At the r2SCAN-D4/SMD//B3LYP-D4 level, HF2⁻ attack on the Ge-Ge bond of Ge(OGeH3)2(GeH3)-GeH3 in aqueous solution (cluster model of native-oxide-covered germanium) (3 further explicit waters, etchant at 1 mol/L, direct path with no adduct) (remark: this method missed its lab check; no saddle was found, so a constrained structure stands in for it) shows a Gibbs energy of the first transition state relative to the separated reactants (Ge-F forms and Ge-Ge breaks, 25 °C) of 112.0 kJ/mol.
According to r2SCAN on PBEsol geometries, randomly placed S atoms on Ir sites in Ir (space group Fm-3m) (5.8 per 100 lattice sites) (remark: not fully relaxed) has a rough share of the projected density of states at the Fermi level (on Ir) of 99 % and a rough share of the projected density of states at the Fermi level (on S) of 1 %.
At the RPBE//r2SCAN+rVV10 level, the etch step *Ga + *NH2 + HCl(g) → *Ga-Cl + NH3(g) (HCl turning NH2 into NH3) on GaN (0001) face bearing NH3 on one in four first-layer Ga atoms and NH2 on all the others (1.05 nm² cell) (remark: not checked against measurements; the polar slab has an unscreened field) shows a reaction energy (from the separated reactants to the separated products, at the best site found) of -1.27 eV and a reaction energy (from the separated reactants to the adsorbed products, before desorption) of -0.44 eV.
According to r²SCAN, interstitial Cd in TiSi2 (space group Cmcm) (remark: not checked against measurements; it pushes an atom of Si off its site) has a solution energy (against bulk Cd) of 5.69 eV.